wurtzite beryllium sulfide, biaxially strained by -1.5% in the (11-20) plane
functional: DFT (LDA)
energy difference ΔE with respect to the unstrained lattice: 4.803 meV per atom
mean in-plane normal stress in the tension-positive convention: -3.550 GPa

ordered InP0.5As0.5 (space group R3m), biaxially strained by +1% in the (0001) plane
functional: PET-OMat-S (machine-learned potential)
energy difference ΔE with respect to the unstrained lattice: 1.906 meV per atom
mean in-plane normal stress in the tension-positive convention: 1.095 GPa

AgCuCdSiTe4 (space group I-4), +2% biaxial strain in the (110) plane
functional: DFT-PBEsol
energy difference ΔE with respect to the unstrained lattice: 5.989 meV per atom
mean in-plane normal stress in the tension-positive convention: 1.651 GPa

KTe (space group Pbam), -2.4% biaxial strain in the (001) plane, other dimensions held
functional: PET-MAD-S 1.6 (machine-learned potential)
energy difference ΔE with respect to the unstrained lattice: 5.284 meV per atom
mean in-plane normal stress in the tension-positive convention: -1.047 GPa

Ba2HfO6Zr (space group P4/mmm), biaxially strained by -0.8% in the (001) plane
functional: DFT-PBEsol
energy difference ΔE with respect to the unstrained lattice: 2.372 meV per atom
mean in-plane normal stress in the tension-positive convention: -3.125 GPa

MoSSe (space group Cm), biaxially strained by +1.5% in the (100) plane
functional: CHGNet 0.3.0+D3(BJ) (machine-learned potential)
energy difference ΔE with respect to the unstrained lattice: 6.203 meV per atom
mean in-plane normal stress in the tension-positive convention: 3.367 GPa

PbBiO2F (space group P21/m), -0.75% uniaxial strain along [001]
functional: SevenNet-l3i5 (machine-learned potential)
energy difference ΔE with respect to the unstrained lattice: 0.131 meV per atom
uniaxial stress σ (positive in tension): -0.299 GPa

CaMg5Se6 (space group C2/m), biaxially strained by -0.5% in the (100) plane
functional: DFT-PBEsol
energy difference ΔE with respect to the unstrained lattice: 0.419 meV per atom
mean in-plane normal stress in the tension-positive convention: -0.641 GPa

In7N2P4As (space group R3m), -0.75% uniaxial strain along [11-20]
functional: r²SCAN+D4
energy difference ΔE with respect to the unstrained lattice: 0.318 meV per atom
uniaxial stress σ (positive in tension): -0.642 GPa

CoTa2 (space group I4/mcm), -3% (001) biaxial strain, out-of-plane dimension fixed
functional: EAM (force field)
energy difference ΔE with respect to the unstrained lattice: 37.50 meV per atom
mean in-plane normal stress in the tension-positive convention: -13.50 GPa

GeSn6C (space group P3m1), +2.4% biaxial strain in the (0001) plane
functional: GFN1-xTB (tight binding)
energy difference ΔE with respect to the unstrained lattice: 7.998 meV per atom
mean in-plane normal stress in the tension-positive convention: 2.088 GPa

AlN3Y2 (space group Immm), biaxially strained by +1.6% in the (010) plane
functional: r²SCAN+D3(BJ)-ATM
energy difference ΔE with respect to the unstrained lattice: 7.591 meV per atom
mean in-plane normal stress in the tension-positive convention: 5.722 GPa

MgNiTh2N4 (space group Pmm2), +1.5% shear strain between [001] and [100]
functional: DFT-HSE06
energy difference ΔE with respect to the unstrained lattice: 0.191 meV per atom
shearing stress: 0.271 GPa

tristrontium aluminate (space group I4/mmm), biaxially strained by +1.6% in the (001) plane
functional: DFT-r2SCAN
energy difference ΔE with respect to the unstrained lattice: 6.100 meV per atom
mean in-plane normal stress in the tension-positive convention: 4.816 GPa

RbMgH2F (space group P4/mmm), +2.25% uniaxial strain along [110]
functional: r²SCAN+D4+SOC
energy difference ΔE with respect to the unstrained lattice: 1.799 meV per atom
uniaxial stress σ (positive in tension): 1.854 GPa

CoSb2-type iridium pernitride, -0.75% [100] uniaxial strain
functional: DFT-PBEsol
energy difference ΔE with respect to the unstrained lattice: 1.202 meV per atom
uniaxial stress σ (positive in tension): -5.674 GPa